DFT results

formula & symmetry & system & method & remark & result \\
\hline
MnFePtPd & Pmmm & - & PET-OMat-S (machine-learned potential) & not the ground state; without LO-TO splitting & highest zone-center phonon 231 cm⁻¹ \\
SnGeSi$_6$ & R3m & at a pressure of 1 GPa & GW (G0W0 from PBE) & - & theoretical band gap 0.57 eV \\